Calculated properties

Compound; Symmetry; System; Method; Density of electronic states g(E) within roughly 0.4 eV on either side of the Fermi level [states/eV per atom]
Ti5TaSb2; No. 115; neutral tantalum on the antimony site, 32-atom cell; r2SCAN+SOC; 1.199